CaSr$_3$ in Pm-3m, No. 221; r²SCAN; bare Drude plasma energy 3.23 eV; lowest bulk plasmon energy 4.24 eV; width of the transparency window above the plasmon 0.14 eV; localized surface plasmon resonance quality factor −ε$_1$/ε$_2$ at 633 nm 1.8; percentage of solar radiation absorbed by an opaque slab 29 %; luminous transmittance T$_{lum}$ for a 10 nm thin film 64 %